| Formula | Space group | Method | Density of electronic states g(E) within roughly 0.2 eV on either side of the Fermi level [states/eV per atom] |
|---|---|---|---|
| La4PbAsTe2 | P2/m | DFT (PBEsol) | 0.386 |